DFT results

compound & symmetry & case & method & remark & result \\
\hline
Mg$_2$SnTe$_3$ & P$\bar{3}$m1 & - & rev-vdW-DF2 & - & density of states within about 0.2 eV of the Fermi level 0.075 states/eV per atom \\
YScAu$_2$Ge$_2$ & P3m1 & - & DFT-r2SCAN & doubtful: the average over energy may be far from the value at the Fermi level itself, and can even change the other way & density of states within about 0.2 eV of the Fermi level 0.333 states/eV per atom \\
SnFe3Ge2 & P6/mmm & -1.5% uniaxial strain along [11-20] & LDA (VWN) & - & density of states within about 0.2 eV of the Fermi level 1.111 states/eV per atom; spin polarisation near the Fermi level -56.70 %; largest spin moment on one atom 1.362 μB \\
GaBNSb & P3m1 & (0001) plane strained biaxially by +3.6%, remaining dimensions unchanged & DFT-HSE06 & - & density of states within about 0.2 eV of the Fermi level 0.098 states/eV per atom \\
Hf$_6$N$_2$O & P$\bar{3}$1m & at p = 5 GPa & DFT-r2SCAN & - & density of states within about 0.2 eV of the Fermi level 0.625 states/eV per atom \\
SrIrCuZn & R3m & - & optB88-vdW & - & density of states within about 0.2 eV of the Fermi level 0.438 states/eV per atom; mean Fermi velocity 4.673 10⁵ m/s \\
Zr$_2$InN & R3m & - & DFT (LDA) & - & density of states within about 0.2 eV of the Fermi level 0.438 states/eV per atom; mean Fermi velocity 3.788 10⁵ m/s \\
Zr$_3$Ag & Pm$\bar{3}$n & fixed Zr$_3$Zn cell & DFT (LDA) & - & density of states within about 0.2 eV of the Fermi level 1.306 states/eV per atom \\
Sc$_3$Te$_2$Se & P$\bar{3}$m1 & under uniaxial strain of -3% in the [0001] direction & sX-LDA & - & density of states within about 0.2 eV of the Fermi level 0.553 states/eV per atom \\
HfSi2 & P6222 & - & optB88-vdW & - & density of states within about 0.2 eV of the Fermi level 0.367 states/eV per atom \\
Zn$_2$Al & Cmmm & - & r²SCAN+rVV10 & - & density of states within about 0.2 eV of the Fermi level 0.280 states/eV per atom \\
BaCuGaGe$_2$ & I$\bar{4}$m2 & fixed BaAgGaGe$_2$ cell & DFT-PBEsol & - & density of states within about 0.2 eV of the Fermi level 0.316 states/eV per atom; Drude plasma energy (mean over directions) 3.148 eV; Drude plasma energy (in the basal plane) 3.269 eV; Drude plasma energy (along c) 2.891 eV; resistivity times mean free path, ρλ (mean over directions) 31.31 10⁻¹⁶ Ω m²; resistivity times mean free path, ρλ (in the basal plane) 29.57 10⁻¹⁶ Ω m² \\
RhCu & P4mm & - & HSE12 & - & density of states within about 0.2 eV of the Fermi level 0.610 states/eV per atom \\
CaNi$_3$Al$_2$ & P6/mmm & at p = 2 GPa & vdW-DF3-opt1 & doubtful & density of states within about 0.2 eV of the Fermi level 0.386 states/eV per atom \\
MgTiCuZn & F$\bar{4}$3m & - & DFT (LDA) & - & density of states within about 0.2 eV of the Fermi level 0.512 states/eV per atom; mean Fermi velocity 4.255 10⁵ m/s \\
Gd$_3$ScN & Pm$\bar{3}$m & - & DFT-PBEsol & - & density of states within about 0.2 eV of the Fermi level 1.213 states/eV per atom; spin polarisation near the Fermi level -21.19 %; shear modulus (Hill average) 39.85 GPa; Young's modulus (Hill average) 100.8 GPa; elastic constant C11 118.1 GPa; elastic constant C12 48.24 GPa \\